First-principles data

Formula; Symmetry; System; Theory; Remark; Result
C2H5(ads) → CH3CH(ads) + H(ads) on CoAl(110) with mixed Al/Co termination; -; -; harmonic transition-state theory on RPBE//rev-vdW-DF2; -; "log10 of the forward rate constant in s⁻¹ (200 °C) 10.7; log10 of the forward rate constant in s⁻¹ (300 °C) 11.1; log10 of the forward rate constant in s⁻¹ (400 °C) 11.4; log10 of the backward rate constant in s⁻¹ (300 °C, per site at unit coverages) 5.9"
InGaZnO4 in the amorphous state; -; reaction Ga-O + H2 → Ga-H + H-O of one molecule with one Ga-O bond, lowest found in a search over such bonds; r²SCAN+rVV10; "this method missed its lab check on reaction energies; a learned potential made the glass; the search is unsure in glasses with a metal; reducing the cations instead may be far more favourable"; reaction energy (from the free gas and the empty glass, negative if favourable) -0.17 eV
Σ89 (13 3 0)[001] symmetric tilt grain boundary in bcc Mo; -; -; r²SCAN; -; shortest Mo-Mo distance 2.51 Å
gaseous NHMe; -; name: methylaminyl radical; ωB97M-V without VV10//ωB97X-D3(BJ); not checked against measurements; mean static electronic polarizability 3.61 Å³
amorphous In-Ga-Zn oxide (In:Ga:Zn = 5:1:6); -; "Zn atom (neighbours O at 1.95, 1.97, 1.97 and 2.06 Å; H at 1.91 Å; nearest metal Zn at 2.89 Å; 1.91 Å from the defect) at interstitial H (charge 0; as H on metal; nearest metals Zn at 1.8 Å, Zn at 1.9 Å, In at 2.1 Å, Zn at 2.1 Å and In at 3.2 Å)"; r²SCAN; "a learned potential made the glass; the structure isn't a minimum in HSE06; the isotropic part lacks core polarization; this form is never the stable one in HSE06"; "isotropic ⁶⁷Zn hyperfine coupling -21.3 MHz; principal ⁶⁷Zn hyperfine value (smallest in size) -13.5 MHz; principal ⁶⁷Zn hyperfine value (middle in size) -24.5 MHz; principal ⁶⁷Zn hyperfine value (largest in size) -26.0 MHz"
loss of one H atom from adsorbed CHOH to the Cu(111) surface, leaving COH* and H*; -; -; RPBE//rev-vdW-DF2; -; activation barrier from the adsorbed reactant 0.84 eV
B–O bond cleavage in the borosilicate glass cluster model [B(OH)F2-OSiH3]⁻ by HF2⁻ in aqueous solution; -; 3 further explicit waters, etchant at 1 mol/L, dissociative path; ωB97M-V/SMD//B3LYP-D4; "this method missed its lab check; continuum solvation is poor at so high a charge"; "Gibbs energy of the reactant complex relative to the separated reactants (25 °C) 21.8 kJ/mol; Gibbs energy of the intermediate relative to the separated reactants (with the bond broken and nothing in its place, 25 °C) 85.2 kJ/mol; Gibbs energy of the product complex relative to the separated reactants (25 °C) 10.0 kJ/mol"
amorphous multicomponent oxide with In, Ga and Zn cations in a mole ratio of 2:1:1; -; "Zn atom (bonded to 4 O; 3.21 Å from the defect) at an O vacancy (charge 0; the missing O was bonded to 1 In and 2 Ga; nearest metals Ga at 1.6 Å, Ga at 1.6 Å, In at 2.1 Å, Zn at 3.2 Å and In at 3.2 Å)"; r²SCAN; "not checked against measurements; a learned potential made the glass; with the core hole its sign may differ"; "initial-state Zn 1s binding-energy shift (relative to its element's mean in the defect-free film) 0.16 eV; initial-state Zn 1s binding-energy shift (relative to the same atom without the defect) -0.03 eV"
Si4O5N2 on Si(001); -; Si dangling bond (backed by three Si, a model of the Pb1 centre) near the interface, 1.1 Å into the Si from interface 2; r²SCAN; "one site in one model; shallow levels aren't counted"; stable charge across the gap of Si 0.00 e
a-Al2O3 slab with 7.2 surface OH per nm²; -; "reaction O-H* + MoCl5 → O-MoCl4* + HCl at a full inhibitor layer of dichlorodimethylsilane (bound by SiMe2Cl2 + H* → SiC2H6Cl* + HCl; 3.6 per nm²), less one molecule per cell,, 1.11 nm² cell"; r²SCAN+rVV10; "one patch of a glass that a learned potential made; the slab has a lower form"; "reacting H-Cl distance at the transition state 1.55 Å; reacting Mo-O distance at the transition state 1.84 Å; reacting O-H distance at the transition state 1.17 Å; reacting Mo-Cl distance at the transition state 2.85 Å"
gas-phase ion-pair formation e⁻ + Si(OH)2(OMe) → Si(OH)2⁺ + OCH3⁻ + e⁻; -; -; CCSD(T)//ωB97X-D3(BJ); not checked against measurements; thermochemical threshold energy at 0 K 10.46 eV
gaseous W(CF3)Cl5; -; name: pentachloro(trifluoromethyl)tungsten; ωB97M-V//ωB97X-D3(BJ); "not checked against measurements; far from the other functionals"; "adiabatic electron affinity 4.48 eV; anion vertical detachment energy 4.77 eV"
single gas-phase pair of neutral Li and Cs atoms; -; lowest electronic state found, relative to the separate atoms; scalar-relativistic Hartree-Fock; not checked against measurements; "interaction energy (0.35 Å apart) 969.3 eV; interaction energy (0.4 Å apart) 705.8 eV; interaction energy (0.45 Å apart) 531.1 eV; interaction energy (0.5 Å apart) 408.2 eV; interaction energy (0.6 Å apart) 249.3 eV; interaction energy (0.7 Å apart) 157.3 eV"
monoclinic ZrO2; P21/c; S on O's site, on the 4e site with 3 Zr + 1 O neighbours at a mean 2.21 Å; DD-RSH-CAM; -; "distance from the S atom to its nearest neighbour, Zr (charge 0) 2.40 Å; displacement of the S atom from the lattice site (charge 0) 0.79 Å; distance from the S atom to its nearest neighbour, Zr (charge -2) 2.40 Å; displacement of the S atom from the lattice site (charge -2) 1.10 Å"
Si at the Σ3 symmetric tilt boundary with (112) boundary plane and [1-10] tilt axis in fcc Ir; -; most stable interstitial site, one solute atom per 0.72 nm²; r²SCAN; this method missed its lab check; segregation energy from a substitutional site in bulk Ir (negative if bound) 0.18 eV
a free-standing (111) film of 8 cation layers cut from cubic (fluorite, Fm-3m) CeO2; -; bare; r²SCAN+rVV10; not checked against measurements; "mean cation Bader charge in cation layer 1 (counted from the surface, mean of both faces) 2.37 e; mean cation Bader charge in cation layer 2 (counted from the surface, mean of both faces) 2.39 e; mean cation Bader charge in cation layer 3 (counted from the surface, mean of both faces) 2.39 e; mean cation Bader charge in cation layer 4 (counted from the surface, mean of both faces) 2.39 e"